Ba3MgTa2O9 [P-3m1], temperature: 300
functional: Boltzmann equation in the hybrid HSE06
average κ_L at room temperature (HSE06, BTE): 5.61 W/m-K
κ_L along the lowest-κ direction at room temperature (HSE06, BTE): 5.04 W/m-K
κ_ph anisotropy ratio (max/min, 300 K, HSE06-BTE): 1.17
avg. phonon linewidth/frequency (300 K, BTE, HSE06): 1.75 %
HSE06 BTE fraction of phonon thermal conductivity arising from intermode tunneling at room temperature: 8.10 %